First-principles data

* saddle point for the gas-phase WH2(O)Cl2 + SiH4 → WH3(O)Cl + SiH3Cl ligand-exchange reaction, on the singlet potential energy surface: ωB97X-V r_W–Cl (breaking bond) 2.50 Å, Mayer bond order (MBO) of the W–Cl bond being broken 0.55, r_Si–H (breaking bond) 1.75 Å, Mayer bond order (MBO) of the Si–H bond being broken 0.38, length of the forming W–H bond 1.78 Å, Mayer bond index for the forming W-H bond 0.53
* WO(CH3O)2Cl2 + CH3OH → WO(CH3O)3Cl + HCl (gas-phase protonolysis): ωB97X-D3(BJ) d(W-Cl) for the reacting bond of reactant 1 2.32 Å, MBO of the reacting W–Cl bond in reactant 1 0.98, Hirshfeld charge of W in the first reactant 0.77 e, R_H–O (reacting bond in reactant 2) 0.96 Å, Mayer bond order of the reacting H-O bond in the second reactant 0.98
* entrance-channel complex of the gas-phase WCl5 + CH3CH2OH → W(CH3CH2O)Cl4 + HCl protolysis, multiplicity = 2: ωB97X-D3(BJ) tungsten–chlorine distance for the bond that the reaction cleaves 2.33 Å, MBO of the W–Cl bond that breaks in the reaction 1.01, hydrogen–oxygen distance for the bond that the reaction cleaves 0.97 Å, MBO of the H–O bond that breaks in the reaction 0.92, W–O separation for the bond created by the reaction 2.20 Å, MBO(W–O) for the bond formed during the reaction 0.40
* exchange reaction WOF4(g) + SiCl4(g) → WOClF3(g) + SiCl3F(g): ωB97X-D3(BJ) interatomic distance R(W-Cl) of the newly created bond in the first product 2.27 Å, MBO(W–Cl) for the new bond in the first product 1.13, Hirshfeld partial charge on the W atom of the first product 0.92 e, newly formed Si–F bond distance in product 2 1.58 Å, BO_Mayer(Si–F) of the new bond in product 2 1.18, q(Si) (Hirshfeld, second product) 0.42 e